DFT (PBE) gives AsBaNi2P (P4mm, #99) (spins alternating (001) planes) a DOS within ~0.4 eV of E_F of 0.636 states/eV per atom, a maximum local spin moment of 0.341 μB and an energy with respect to the ferromagnetically initialized state of 2.20 meV per Ni atom.
rev-vdW-DF2 predicts that ordered W0.5Mo0.5Te2 (Pm, #6) (-3% biaxial strain in the (001) plane) has a DOS within ~0.4 eV of E_F of 0.281 states/eV per atom.
DFT (PBE) gives MnNiS2 (Fd-3m, #227) (remark: doubtful) a DOS within ~0.4 eV of E_F of 0.376 states/eV per atom, a DOS spin polarization near E_F of 36.39 % and a maximum local spin moment of 3.959 μB.
DFT-LDA predicts that Ru2Ni3Zn (P4/mmm) has a DOS within ~0.4 eV of E_F of 1.095 states/eV per atom.
DFT (PBEsol) gives Si4VZr (P2, #3) a DOS within ~0.4 eV of E_F of 0.352 states/eV per atom.
RPBE predicts that ordered TiGe0.5Si1.5 (C222, #21) (remark: doubtful: the average over energy may be far from the value at the Fermi level itself, and can even change the other way) has a DOS within ~0.4 eV of E_F of 0.359 states/eV per atom.
DFT (PBEsol) predicts that Si2CGe (P3m1) (+0.5% biaxial strain in the (0001) plane) has a DOS within ~0.4 eV of E_F of 0.186 states/eV per atom, a ΔE vs. the undeformed cell of 0.402 meV per atom and a half-trace of the in-plane stress tensor (compression negative) of 1.082 GPa.
PW91 gives Ge3Ru6Si3Zr (P-6m2, #187) (on the lattice of ZrCo6Ge3Si3) a DOS within ~0.4 eV of E_F of 0.741 states/eV per atom.
optB86b-vdW predicts that FePt (R-3m, #166) (-3% biaxial strain in the (0001) plane) (remark: not the ground state) has a DOS within ~0.4 eV of E_F of 1.222 states/eV per atom and a maximum local spin moment of 2.228 μB. As measured, unstrained FePt (CuAuI type, P4/mmm) has an ordered moment of 2.8 μB (for Fe, 300 K, atomically ordered).
DFT (PBE) predicts that Al10MoNi (P312, #149) has a DOS within ~0.4 eV of E_F of 0.498 states/eV per atom.
DFT (PBE) gives Cr7MoN8 (Cm) (+1.5% biaxial strain in the (001) plane) (remark: doubtful) a DOS within ~0.4 eV of E_F of 0.617 states/eV per atom, a ΔE vs. the undeformed cell of 5.530 meV per atom and a half-trace of the in-plane stress tensor (compression negative) of 6.901 GPa.
DFT (PBEsol) gives ordered TiSi0.625Ge0.375 (P2/m, #10) a DOS within ~0.4 eV of E_F of 0.577 states/eV per atom.